r²SCAN gives an O atom (bonded to 2 In and 1 Ga; 3.94 Å from the defect) at interstitial H (charge +1; as a hydroxyl; nearest metals Ga at 2.3 Å, In at 2.4 Å, In at 2.6 Å, Ga at 2.7 Å and In at 2.9 Å) in amorphous In-Ga-O with In:Ga = 1:2 (remark: such values missed their lab check; a learned potential made the glass) an oxygen-17 quadrupolar coupling C_Q of 6.10 MHz and an asymmetry parameter η of the electric field gradient tensor of 0.08.

r²SCAN gives an O atom (bonded to 3 Ga; 2.74 Å from the defect) at an O vacancy holding one H (charge -1; as H on metal; the missing O was bonded to 2 In and 2 Ga; nearest metals In at 1.9 Å, Ga at 1.9 Å, Ga at 2.1 Å, In at 2.6 Å and Ga at 3.5 Å) in amorphous In-Ga-O with In:Ga = 2:1 (remark: such values missed their lab check; a learned potential made the glass; metals trap two of the electrons, and in HSE06 such forms are almost never as stable as charge +1) an oxygen-17 quadrupolar coupling C_Q of 5.06 MHz and an asymmetry parameter η of the electric field gradient tensor of 0.15.

r²SCAN predicts that an O atom (bonded to 1 In and 3 Zn; 3.33 Å from the defect) at two interstitial H from a split H2 (charge 0; as one H on metal and a hydroxyl; the metals nearest to either H are Zn at 1.6 Å, Zn at 1.7 Å, Zn at 2.5 Å, Zn at 2.5 Å and In at 2.7 Å) in amorphous In-Zn-O with In:Zn = 1:3 (remark: such values missed their lab check; a learned potential made the glass; includes a lasting rearrangement of the glass) has an oxygen-17 quadrupolar coupling C_Q of 2.97 MHz and an asymmetry parameter η of the electric field gradient tensor of 0.19.

LAK on r²SCAN geometries predicts that an O atom (bonded to 3 In at 2.07 to 2.18 Å) in amorphous In2O3 (defect-free, quenched sample 5) (remark: such values missed their lab check; a learned potential made the glass) has an oxygen-17 quadrupolar coupling C_Q of 4.70 MHz.

r²SCAN gives an O atom (bonded to 1 In, 1 Ga and 2 Zn; 2.74 Å from the defect) at interstitial H (charge -1; as H on metal; nearest metals Ga at 1.7 Å, Zn at 1.7 Å, Zn at 2.7 Å, Ga at 3.3 Å and Ga at 3.3 Å) in InGaZnO4 (amorphous) (remark: such values missed their lab check; a learned potential made the glass; usually not the lowest form at this charge; includes a lasting rearrangement of the glass) an oxygen-17 quadrupolar coupling C_Q of 1.23 MHz and an asymmetry parameter η of the electric field gradient tensor of 0.85.

LAK on r²SCAN geometries gives an O atom (bonded to 1 In and 2 Ga; 2.67 Å from the defect) at interstitial H (charge -1; as H on metal; nearest metals In at 1.8 Å, In at 2.0 Å, Ga at 2.8 Å, Ga at 2.8 Å and In at 3.2 Å) in amorphous In-Ga oxide (In:Ga = 1:5) (remark: such values missed their lab check; a learned potential made the glass; usually not the lowest form at this charge; includes a lasting rearrangement of the glass) an oxygen-17 quadrupolar coupling C_Q of 3.33 MHz.

r²SCAN predicts that an O atom (bonded to 1 Ga and 3 Zn; 2.99 Å from the defect) at interstitial H (charge -1; as H on metal; nearest metals Zn at 1.6 Å, Zn at 1.8 Å, Zn at 3.1 Å, Zn at 3.2 Å and Ga at 3.3 Å) in amorphous Ga-Zn-O with Ga:Zn = 1:5 (remark: such values missed their lab check; a learned potential made the glass; usually not the lowest form at this charge) has an oxygen-17 quadrupolar coupling C_Q of 2.62 MHz and an asymmetry parameter η of the electric field gradient tensor of 0.12.

LAK on r²SCAN geometries gives an O atom (bonded to 2 In and 1 Ga; 3.98 Å from the defect) at an O vacancy holding one H (charge +1; as H on metal; the missing O was bonded to 1 In, 2 Ga and 1 Zn; nearest metals Ga at 1.9 Å, In at 2.4 Å, Zn at 2.5 Å, Ga at 2.6 Å and Ga at 3.5 Å) in amorphous indium gallium zinc oxide with an atomic ratio of In:Ga:Zn = 3:2:1 (remark: such values missed their lab check; a learned potential made the glass) an oxygen-17 quadrupolar coupling C_Q of 5.57 MHz.

r²SCAN predicts that an O atom (bonded to 3 Ga; 3.74 Å from the defect) at interstitial H (charge -1; as a hydroxyl; nearest metals Ga at 2.6 Å, Ga at 2.6 Å, Ga at 2.8 Å, Ga at 3.4 Å and Zn at 3.4 Å) in amorphous indium gallium zinc oxide with an atomic ratio of In:Ga:Zn = 2:3:1 (remark: such values missed their lab check; a learned potential made the glass; it may ionize in a larger cell; metals trap two of the electrons, and in HSE06 such forms are almost never as stable as charge +1) has an oxygen-17 quadrupolar coupling C_Q of 5.73 MHz and an asymmetry parameter η of the electric field gradient tensor of 0.30.

r²SCAN predicts that an O atom (bonded to 2 Ga and 1 Zn; 2.87 Å from the defect) at an O vacancy with one H 2.1 Å away (charge -1; as H on metal; the missing O was bonded to 3 Ga; the metals nearest to the vacant site are Ga at 1.5 Å, Ga at 1.6 Å, Ga at 2.1 Å, Ga at 3.2 Å and Zn at 3.3 Å) in amorphous Ga-Zn-O with Ga:Zn = 5:1 (remark: such values missed their lab check; a learned potential made the glass; metals trap two of the electrons) has an oxygen-17 quadrupolar coupling C_Q of 5.42 MHz and an asymmetry parameter η of the electric field gradient tensor of 0.81.

LAK on r²SCAN geometries predicts that an O atom (bonded to 4 In; 2.95 Å from the defect) at interstitial H (charge -1; as H on metal; nearest metals In at 1.9 Å, Zn at 2.0 Å, In at 2.2 Å, In at 3.0 Å and In at 3.4 Å) in amorphous In-Zn-O with In:Zn = 1:1 (remark: such values missed their lab check; a learned potential made the glass; usually not the lowest form at this charge; includes a lasting rearrangement of the glass) has an oxygen-17 quadrupolar coupling C_Q of 1.78 MHz.

HSE06 on r²SCAN geometries gives an O atom (bonded to 3 Ga; 3.74 Å from the defect) at interstitial H (charge +1; as a hydroxyl; nearest metals Ga at 2.4 Å, Ga at 2.4 Å, Ga at 2.8 Å, Zn at 3.0 Å and Ga at 3.1 Å) in amorphous In-Ga-Zn oxide (In:Ga:Zn = 1:4:1) (remark: such values missed their lab check; a learned potential made the glass) an oxygen-17 quadrupolar coupling C_Q of 5.38 MHz.